Q: What does VASP (HSE06 single points, Freysoldt) give for Sn–VO pair (threefold O site) in polar-phase HfO2 for Δμ(O) = −2 eV?
A: The first-electron optical trap depth is 4.88 eV and the binding energy (BE) is 0.129 eV.